crystal; symmetry; system; functional; remark; result
In3Al2P3Sb2; Cm; (010) surface, 6.3 Å film; PET-MAD-S 1.6 (machine-learned potential); -; γ_surf 0.66 J m-2
Rh5Sr2Zn5; Pmmm; Na on the Sr site (NaSr) (next to 12 Rh and 6 Zn), 1 in 4; HSE06; doubtful: it includes the strain energy of another functional's geometry; energy of substitution 1.76 eV
F6PdSr; R-3m; (11-20) slab, 3.6 Å film; TASK; -; E_vac − E_VBM 8.41 eV
CoCu8; I4/mmm; (001) slab, 3.6 Å film; HSE06; -; net magnetization 0.24 μB/atom
Pb4SnSe2Te3; Imm2; (010) surface, 12.6 Å film; PET-OMat-S (machine-learned potential); -; γ_surf 0.08 J m-2
AgCsF6Pb; P312; neutral F-site vacancy (VF), 27-atom cell, from the pure elements; HSE06; -; defect formation enthalpy ΔHf 2.98 eV
NbW2S5Te; Cm; sheet, 1 layer; r²SCAN; doubtful; E_vac − EF 5.34 eV
IPdTe; P4_2/mmc; -; r²SCAN; -; near-Fermi-level density of states (DOS, window half-width ≈ 0.4 eV) 0.464 states/eV per atom
Mo3Ni2O8; P6_3mc; Sb on the Mo site (SbMo), 1 in 6; PBEsol; -; "net magnetic moment of the simulation cell (spin only) 7 μB; largest local spin magnetic moment μ_spin 1.479 μB"
Ge2Ir2La; P4/nmm; neutral Ge-site vacancy (VGe) (4-fold site), 30-atom cell, from the pure elements; PBEsol; -; defect formation enthalpy ΔHf 2.30 eV
ordered Mg0.5Zn0.5S; Pnma; (001) slab, 13.7 Å film; PET-OMat-S (machine-learned potential); -; γ_surf 0.43 J m-2
Al2AsGa4Sb5; Cm; -; HSE06; -; computed band gap 0.22 eV